{"formula": "the reaction Sc(MeCp)3* → Sc(MeCp)2* + (MeCp)* on Al/Sc-terminated Al3Sc(111) precovered with 6.9 H per nm²", "case": "2.03 nm² cell", "xc": "harmonic transition-state theory on rev-vdW-DF2", "remark": "this method missed its lab check on clean surfaces' barriers; the surface itself rearranges; the barrier may be too high, as the path starts above the reactants' lowest state; the search may have missed a lower arrangement of the layer; no saddle was found on the path; may be too fast, as any rise to the separated fragments isn't counted", "base-10 logarithm of the forward reaction rate constant in s⁻¹ at 200 °C": 8.0, "base-10 logarithm of the forward reaction rate constant in s⁻¹ at 300 °C": 9.0, "base-10 logarithm of the forward reaction rate constant in s⁻¹ at 400 °C": 9.7}
{"formula": "alpha-aluminium oxide", "sg": "R-3c", "case": "Zr–Ca complex (Zr_Al–Ca_Al), charge -1, spin 1/2, about C3 symmetry, nucleus: O with 3 Al at 1.82 to 1.97 Å and 1 Zr at 2.08 Å, 2.08 Å from the atom with the most spin, mean of 3 alike", "xc": "r2SCAN on HSE06 geometries", "remark": "in a test radical the isotropic part was over 25% off the all-electron value", "¹⁷O hyperfine coupling (A_xx + A_yy + A_zz)/3 [MHz]": -1.73, "A_dip(¹⁷O) (A∥ = A_iso + 2A_dip) [MHz]": -2.87}
{"formula": "amorphous SiO2 surface with 4.1 fluorine atoms per square nanometer", "case": "etch step (*O)2SiF2 + CF4(g) → (*O)SiF3 + *OCF3 (CF4 breaking the Si-O back bond; once the site has reacted with 1 HF), Si center, neighbors before reaction F (1.56 Å), F (1.57 Å), O (1.60 Å) and O (1.60 Å), scission of the 1.60 Å bond, 1.45 nm² cell", "xc": "r2SCAN+rVV10", "remark": "one patch of a glass that a learned potential made; one site of one small amorphous model; the surface is metastable, as it has a lower form", "product Si-F bond length (new bond) [Å]": 1.56, "product O-C bond length (new bond) [Å]": 1.35}
{"formula": "reaction of [MoO2(C6H5O2)2] with C6H6O2 in water to give [MoO(C6H4O2)(C6H5O2)2] and H2O", "case": "ligand, in any protonation state: catecholate", "xc": "ωB97M-V/C-PCM//B3LYP-D4 with no outer waters", "remark": "not checked against measurements, and ωB97M-V/SMD's mean absolute error on binding constants is 9.3 log units", "decimal logarithm of the equilibrium constant K at 25 °C": -1.9}